DFT results

compound	system	functional	remark	E_seg relative to the most stable site in bulk Mo (negative if bound) [eV]
hydrogen interstitial impurity at the Σ75 asymmetric boundary in bcc molybdenum ((3 -4 0)/(2 -11 10), 52.2° misorientation)	site ranked 2 of 210 from the most stable by a learned potential, 0.67 solute atoms per nm²	RPBE	not checked against measurements	-0.87